Computed values

BiSbTe₃ (P2/m), Pt_{Bi}, atomically ordered alloy; HSE06; shortest Pt–Te bond length, q = +1 2.70 Å; Pt off-site displacement, q = +1 0.33 Å; shortest Pt–Te bond length, q = -1 2.65 Å; Pt off-site displacement, q = -1 0.22 Å